Boltzmann equation in r2SCAN predicts that CuBSeS [Cc, No. 9] has a wave-like tunneling fraction of the lattice thermal conductivity at 300 K from the Boltzmann transport equation with r2SCAN of 1.60 %, a highest-to-lowest directional ratio of lattice thermal conductivity κl at 300 K obtained by solving the BTE with r2SCAN force constants of 1.28, a lowest principal lattice thermal conductivity at 300 K from the phonon Boltzmann equation with r2SCAN force constants of 7.03 W/m-K, an average phonon linewidth-to-frequency ratio at 300 K from the Boltzmann transport equation with r2SCAN of 1.65 % and a direction-averaged lattice contribution to the thermal conductivity at 300 K from Boltzmann transport theory at the r2SCAN level of 7.97 W/m-K. Boltzmann equation in r2SCAN predicts that Cu2CdSnSeS3 [Cm, No. 8] has a wave-like tunneling fraction of the lattice thermal conductivity at 300 K from the Boltzmann transport equation with r2SCAN of 2.04 %, a highest-to-lowest directional ratio of lattice thermal conductivity κl at 300 K obtained by solving the BTE with r2SCAN force constants of 1.23, a lowest principal lattice thermal conductivity at 300 K from the phonon Boltzmann equation with r2SCAN force constants of 4.72 W/m-K, an average phonon linewidth-to-frequency ratio at 300 K from the Boltzmann transport equation with r2SCAN of 3.07 % and a r2SCAN direction-averaged lattice thermal conductivity κL at 300 K of 5.17 W/m-K. Boltzmann equation in r2SCAN+rVV10 predicts that Ba2YGaTe5 [Cmc2_1, No. 36] has a wave-like tunneling fraction of the lattice thermal conductivity at 300 K from the Boltzmann transport equation with r2SCAN of 7.72 %, a highest-to-lowest directional ratio of lattice thermal conductivity κl at 300 K obtained by solving the BTE with r2SCAN force constants of 4.06, a lowest principal lattice thermal conductivity at 300 K from the phonon Boltzmann equation with r2SCAN force constants of 0.64 W/m-K, an average phonon linewidth-to-frequency ratio at 300 K from the Boltzmann transport equation with r2SCAN of 1.55 % and a direction-averaged lattice contribution to the thermal conductivity at 300 K from Boltzmann transport theory at the r2SCAN level of 1.39 W/m-K. Boltzmann equation in r2SCAN predicts that Sc6MoO12 [R-3, No. 148] has a wave-like tunneling fraction of the lattice thermal conductivity at 300 K from the Boltzmann transport equation with r2SCAN of 19.16 %, a highest-to-lowest directional ratio of lattice thermal conductivity κl at 300 K obtained by solving the BTE with r2SCAN force constants of 1.34, a lowest principal lattice thermal conductivity at 300 K from the phonon Boltzmann equation with r2SCAN force constants of 4.32 W/m-K, a mode-averaged phonon linewidth normalized by frequency at 300 K with the r2SCAN meta-GGA of 3.4 % and a direction-averaged lattice contribution to the thermal conductivity at 300 K from Boltzmann transport theory at the r2SCAN level of 4.80 W/m-K.